Calculated properties

We ran r²SCAN+rVV10 on SrSi$_6$N$_8$ (Imm2) and found that its ΔE$_f$ is -1.4 eV per atom.